Relaxed structures from a DFT study of Ni at the Σ9 (221)[1-10] symmetric tilt grain boundary in fcc Rh

They can include metastable forms and reference structures, such as a clean host or a free molecule. Learned potentials proposed many of the starting structures, and made any amorphous part.

A bicrystal and its third vector (NiRh151, net moment 1.9 μB), relaxed in r2SCAN:
152
Lattice="5.3749 8.0623 0.0013 -5.3749 8.0623 0.0013 0 0.0039 24.5865" pbc="T T T"
Rh 0.67 2.047 0.544
Rh -2.017 10.108 0.545
Rh 0.671 10.109 0.544
Rh 3.358 10.109 0.545
Rh -0.673 4.208 1.103
Rh 2.015 4.207 1.102
Rh -0.673 12.269 1.102
Rh 2.015 12.27 1.104
Rh -2.016 6.547 1.687
Rh 0.67 6.545 1.682
Rh 3.358 6.546 1.678
Rh 0.671 14.607 1.682
Rh -3.36 8.729 2.368
Rh -0.673 8.729 2.366
Rh 2.014 8.728 2.366
Rh 4.703 8.728 2.366
Rh 0.671 2.916 3.012
Rh -2.017 10.978 3.015
Rh 0.671 10.978 3.012
Rh 3.358 10.977 3.012
Rh -3.362 5.164 3.609
Rh -0.671 5.164 3.609
Rh 2.015 5.168 3.604
Rh -0.673 13.23 3.604
Rh -4.703 7.392 4.246
Rh 0.67 7.392 4.247
Rh 3.358 7.39 4.244
Rh -2.017 7.392 4.251
Rh -0.672 1.569 4.904
Rh -3.358 9.634 4.908
Rh -0.675 9.634 4.907
Rh 2.014 9.631 4.905
Rh -2.017 3.833 5.515
Rh 0.672 3.831 5.515
Rh -2.017 11.896 5.514
Rh 0.669 11.893 5.515
Rh -3.359 6.051 6.149
Rh -0.675 6.051 6.149
Rh 2.014 6.051 6.149
Rh -0.672 14.113 6.149
Rh -4.699 8.269 6.784
Rh -2.017 8.277 6.8
Rh 0.666 8.269 6.783
Rh 3.358 8.266 6.782
Rh -0.671 2.467 7.391
Rh -3.355 10.529 7.403
Rh -0.678 10.53 7.402
Rh 2.013 10.529 7.393
Rh -2.017 4.71 8.049
Rh 0.669 4.709 8.049
Rh -2.017 12.767 8.049
Rh 0.673 12.771 8.049
Rh -3.352 6.946 8.692
Rh -0.682 6.946 8.692
Rh 2.011 6.928 8.693
Rh -0.67 14.991 8.693
Rh 0.687 1.118 9.279
Ni -2.017 9.191 9.257
Rh 0.654 9.18 9.279
Rh 3.358 9.181 9.281
Rh -0.671 3.367 9.923
Rh 2.021 3.352 9.922
Rh -0.68 11.414 9.922
Rh 2.012 11.43 9.924
Rh 0.676 5.545 10.612
Rh 3.358 5.545 10.613
Rh -2.017 5.551 10.607
Rh 0.666 13.607 10.612
Rh -3.338 7.898 11.16
Rh -0.696 7.898 11.16
Rh 2.013 7.89 11.187
Rh 4.703 7.89 11.186
Rh 0.672 1.981 11.743
Rh -2.017 10.043 11.703
Rh 0.669 10.044 11.743
Rh 3.358 10.05 11.746
Rh -3.364 6.035 12.828
Rh -0.669 6.035 12.828
Rh 2.016 6.025 12.835
Rh -0.674 14.087 12.835
Rh -2.017 3.879 13.375
Rh 0.672 3.864 13.385
Rh -2.017 11.914 13.38
Rh 0.669 11.926 13.385
Rh -0.672 1.531 13.968
Rh -3.357 9.593 13.969
Rh -0.677 9.593 13.968
Rh 2.014 9.593 13.969
Rh -2.017 7.409 14.649
Rh -4.705 7.409 14.653
Rh 0.672 7.409 14.654
Rh 3.358 7.409 14.65
Rh -3.362 5.159 15.295
Rh -0.672 5.159 15.295
Rh 2.016 5.155 15.298
Rh -0.675 13.218 15.298
Rh 0.67 2.908 15.891
Rh -2.017 10.969 15.889
Rh 0.672 10.97 15.891
Rh 3.358 10.972 15.888
Rh -3.36 8.747 16.533
Rh -0.673 8.747 16.532
Rh 2.015 8.747 16.532
Rh 4.702 8.747 16.532
Rh -2.017 6.505 17.187
Rh 0.671 6.504 17.189
Rh 3.358 6.504 17.188
Rh 0.67 14.567 17.189
Rh -0.673 4.243 17.8
Rh 2.015 4.242 17.802
Rh -0.673 12.304 17.802
Rh 2.014 12.305 17.801
Rh 0.671 2.025 18.435
Rh -2.017 10.087 18.435
Rh 0.671 10.088 18.435
Rh 3.358 10.088 18.435
Rh -3.361 7.87 19.066
Rh -0.672 7.87 19.066
Rh 2.015 7.87 19.067
Rh 4.702 7.87 19.066
Rh -2.017 5.608 19.678
Rh 0.671 5.608 19.68
Rh 3.358 5.608 19.678
Rh 0.671 13.67 19.68
Rh -0.673 3.366 20.337
Rh 2.015 3.366 20.339
Rh -0.673 11.428 20.339
Rh 2.014 11.429 20.338
Rh 0.671 1.143 20.979
Rh -2.017 9.205 20.979
Rh 0.671 9.205 20.979
Rh 3.358 9.205 20.978
Rh -3.36 6.954 21.571
Rh -0.673 6.954 21.571
Rh 2.015 6.954 21.571
Rh -0.673 15.017 21.571
Rh -2.016 4.705 22.217
Rh 0.671 4.705 22.218
Rh -2.016 12.767 22.218
Rh 0.671 12.767 22.218
Rh -0.673 2.522 22.902
Rh -3.36 10.584 22.905
Rh -0.673 10.584 22.903
Rh 2.015 10.584 22.903
Rh -4.703 8.246 23.483
Rh -2.016 8.246 23.483
Rh 0.671 8.246 23.482
Rh 3.358 8.246 23.482
Rh -3.36 6.085 24.04
Rh -0.673 6.085 24.04
Rh 2.015 6.085 24.039
Rh -0.673 14.147 24.039

A bicrystal and its third vector (NiRh75, net moment 2.1 μB), relaxed in r2SCAN:
76
Lattice="5.3749 0 0 2.6874 8.0623 0.0057 -0.0002 0.0174 24.5678" pbc="T T T"
Rh 3.36 2.053 0.548
Rh 6.048 2.053 0.547
Rh 2.016 4.214 1.109
Rh 4.705 4.214 1.109
Rh 3.36 6.547 1.695
Rh 6.048 6.549 1.687
Rh 2.017 0.671 2.368
Rh 4.704 0.671 2.368
Rh 3.36 2.919 3.016
Rh 6.048 2.917 3.016
Rh 2.017 5.168 3.615
Rh 4.704 5.168 3.615
Rh 3.36 7.398 4.252
Rh 6.048 7.395 4.251
Rh 2.016 1.573 4.911
Rh 4.705 1.573 4.911
Rh 3.36 3.833 5.521
Rh 6.048 3.833 5.516
Rh 2.018 6.053 6.154
Rh 4.703 6.053 6.154
Rh 0.673 0.216 6.802
Rh 3.36 0.209 6.788
Rh 2.01 2.465 7.406
Rh 4.711 2.465 7.406
Rh 3.36 4.705 8.052
Rh 6.048 4.704 8.052
Rh 4.699 6.941 8.694
Rh 7.397 6.942 8.694
Ni 0.672 1.126 9.248
Rh 3.36 1.114 9.28
Rh 2.011 3.347 9.919
Rh 4.709 3.348 9.919
Rh 3.36 5.539 10.606
Rh 6.048 5.543 10.61
Rh 4.68 7.899 11.151
Rh 7.416 7.899 11.151
Rh 0.673 1.975 11.699
Rh 3.36 1.976 11.739
Rh 4.707 6.049 12.819
Rh 7.387 6.049 12.82
Rh 3.359 3.893 13.355
Rh 6.047 3.865 13.361
Rh 2.014 1.556 13.963
Rh 4.705 1.556 13.963
Rh 3.36 7.427 14.636
Rh 6.047 7.431 14.639
Rh 2.014 5.176 15.28
Rh 4.705 5.176 15.28
Rh 3.36 2.931 15.877
Rh 6.047 2.932 15.877
Rh 2.016 0.707 16.517
Rh 4.703 0.707 16.517
Rh 3.36 6.527 17.173
Rh 6.047 6.527 17.173
Rh 2.016 4.267 17.788
Rh 4.703 4.267 17.788
Rh 3.359 2.05 18.422
Rh 6.047 2.05 18.421
Rh 4.703 7.893 19.052
Rh 7.391 7.893 19.052
Rh 3.36 5.633 19.667
Rh 6.047 5.633 19.667
Rh 2.015 3.394 20.326
Rh 4.704 3.394 20.326
Rh 0.672 1.169 20.963
Rh 3.36 1.17 20.962
Rh 4.703 6.983 21.559
Rh 7.391 6.983 21.559
Rh 3.36 4.734 22.207
Rh 6.047 4.735 22.207
Rh 2.016 2.548 22.885
Rh 4.703 2.548 22.885
Rh 0.672 0.216 23.47
Rh 3.359 0.217 23.467
Rh 4.704 6.117 24.028
Rh 7.39 6.117 24.027
